Calculated properties

Compound; Space group; Method; Result
Pb₂(SO₄)F₂; C2/c, #15; r²SCAN; r²SCAN energy gap without spin-orbit interaction 4.25 eV
C₁₃H₉Cl₂NO₃S; P1̄, #2; r2SCAN+rVV10 shifted to the HSE06 gap; "n(589 nm) at 40° from c 1.67; RI at 589 nm (vibration direction 47° from b) 1.85; index of refraction at 589 nm along a principal axis tilted 44° from a 1.95"
Sr₂PdZn₇; P4̄m2, #115; r²SCAN; "rigidity modulus 18.3 GPa; E 49.8 GPa; Poisson's ratio ν 0.36; ρ 6.16 g cm⁻³; incompressibility K 59.5 GPa; universal elastic anisotropy (AU) 0.70"
Ba2PdSn2; C2/m; r²SCAN; "L* 73; a* (CIELAB colour) 3; CIELAB b* (+ yellow, − blue) 0.00; CIELAB chroma C* 3"
LaFeN₃; C2/m, #12; r²SCAN; "dE_g/dP -5.8 meV/GPa; computed slope of Eg versus the natural logarithm of volume 0.47 eV; computed volume deformation potential of the minimum direct band gap 0.70 eV; slope of ln(magnetic moment) vs. ln(volume) 1.14; incompressibility K 82.2 GPa"
TaNbIr2; P4/mmm; r²SCAN; "C11 453 GPa; C12 167 GPa; C13 209 GPa; C33 486 GPa; C44 139 GPa; C66 53.3 GPa"
LaRu₂B₂; Fddd, #70; r²SCAN; compression modulus 177 GPa
NiPd2Pt5; I4/mmm; r²SCAN; DOS at EF 1.03 per eV per atom
La2HgI6; P-31m; r2SCAN+rVV10; electron band mass 8.40 m0
brownmillerite-type Sr₂MnAlO₅; -; r2SCAN+U shifted to the HSE06 gap; "a-axis refractive index at 589 nm 1.82; index of refraction along b at a wavelength of 589 nm 2.04; refractive index along the c axis at 589 nm 2.00"
Zr5TiZn4; P4/mmm; r²SCAN; cell volume per atom 18.9 Å³ per atom
Y₂TiVO₆; P2₁/c, #14; r2SCAN+U shifted to the HSE06 gap; "index of refraction at 589 nm along a principal axis tilted 22° from a 3.24; n(589 nm) at 56° from c 3.23; index of refraction along b at a wavelength of 589 nm 3.65"